DFT results

| formula | space group | method | remark | N(E) within ~0.2 eV of E_F [states/eV per atom] |
|---|---|---|---|---|
| Sc-Nb-Ru compound ScNb₂Ru₃ | #123 | PBEsol | doubtful | 0.708 |